Formula; System; Theory; Remark; Bader charge of Hf (ground state) [e]; Bader charge of Hf (with the core hole, counting its charge) [e]
aminated (001)-oriented monoclinic HfO₂ with surface densities of 3.8 nm⁻² for bridging NH₂ and 3.8 nm⁻² for bridging OH; "surface Hf atom (bonded to 6 O and N; 1.6 Å below the surface's top heavy atom; one of 4 alike)"; r2SCAN on r2SCAN+rVV10 geometries; the surface is metastable, as it has a lower form; 2.62; 2.75